1. Na4Li7Cu3SnTe9 (space group C222_1, orthorhombic): HSEsol magnetic moment 0.0 μB per atom